With r²SCAN+rVV10, we obtain for Ta4NiP (space group P4/mcc) a mass density of 14.72 g/cm^3, a signed distance to the hull of all other phases (positive above) of 120 meV/atom, a cohesive energy of the solid of 7.49 eV/atom and a total DOS at the Fermi energy of 0.65 per eV per atom.

With r2SCAN, we obtain for CaZn2Al2 (space group I4/mmm) a mass density of 3.93 g/cm^3, a signed distance to the hull of all other phases (positive above) of -35 meV/atom and a total DOS at the Fermi energy of 0.34 per eV per atom.

Calculations on BaCdH4 (space group I-42m) with r2SCAN yield a mass density of 4.00 g/cm^3 and a cohesive energy of the solid of 2.36 eV/atom.

With r²SCAN+U, we obtain for FeScF6 (space group R-3) a mass density of 3.19 g/cm^3 and a signed distance to the hull of all other phases (positive above) of 8 meV/atom.

Calculations on Y2NiGe2 (space group C2/m) with PBEsol yield a mass density of 6.61 g/cm^3 and a total DOS at the Fermi energy of 0.84 per eV per atom.

Calculations on Sc2CuSi3 (space group P6/mmm) with r2SCAN yield a mass density of 3.99 g/cm^3, a signed distance to the hull of all other phases (positive above) of 30 meV/atom, a cohesive energy of the solid of 4.96 eV/atom and a total DOS at the Fermi energy of 0.35 per eV per atom.

With optB86b-vdW, we obtain for gold oxychloride (space group Pmmn) a mass density of 7.06 g/cm^3 and a signed distance to the hull of all other phases (positive above) of 234 meV/atom.

Calculations on KLiPt (space group P63/mmc) with r2SCAN yield a mass density of 5.41 g/cm^3, a signed distance to the hull of all other phases (positive above) of 303 meV/atom and a cohesive energy of the solid of 2.83 eV/atom.